First-principles data

Calculations on K2TeBr4I2 (I4/m) (+1.5% biaxial strain in the (001) plane) with HSE yield a calculated E_g (direct) of 2.742 eV.